RbAlHf2SO5 (space group #47); PBE (remark: doubtful: the cell and its end members may not have kept one structure); ΔH_mix relative to RbAlHf2O6 (P4/mmm) and RbAlHf2S6 (P4/mmm) 138.0 meV/atom